Calculated properties

Formula & Symmetry & Case & Functional & Average transverse strain [%] \\
\hline
Nb2CrFe3 & P63/mmc & +2.4% uniaxial strain along [0001] & PBEsol & -0.646 \\
tetragonal Ga$_{3}$AlMg$_{4}$Ba$_{4}$ & I4mm & uniaxially strained by +1.5% along [110] & r²SCAN & -0.368 \\